DFT results

* amorphous ternary oxide containing indium and gallium in a mole ratio of 2 to 1, In atom (neighbours O at 2.14, 2.14, 2.19, 2.20 and 2.39 Å; H at 1.78 Å; nearest metal In at 2.97 Å; 1.78 Å from the defect) at interstitial H (charge -1; as H on metal; nearest metals In at 1.8 Å, In at 1.9 Å, In at 2.9 Å, In at 3.0 Å and Ga at 3.7 Å): r²SCAN (remark: such values missed their lab check, which had only other elements; a learned potential made the glass; usually not the lowest form at this charge) quadrupole coupling C_Q of ¹¹⁵In -88 MHz, field-gradient asymmetry η 0.55
* amorphous ternary oxide containing indium and zinc in a mole ratio of 5 to 1, In atom (bonded to 6 O and 1 H; to 6 O without the defect; 1.91 Å from the defect) at an O vacancy with one H 2.3 Å away (charge -1; as H on metal; the missing O was bonded to 1 In and 2 Zn; the metals nearest to the vacant site are Zn at 1.5 Å, Zn at 1.6 Å, In at 1.8 Å, In at 3.0 Å and In at 3.7 Å): r²SCAN (remark: such values missed their lab check, which had only other elements; a learned potential made the glass; it may ionize in a larger cell; metals trap two of the electrons, and in HSE06 such forms are almost never as stable as charge +1; the sign means little, as η is near 1) quadrupole coupling C_Q of ¹¹⁵In 218 MHz, field-gradient asymmetry η 0.90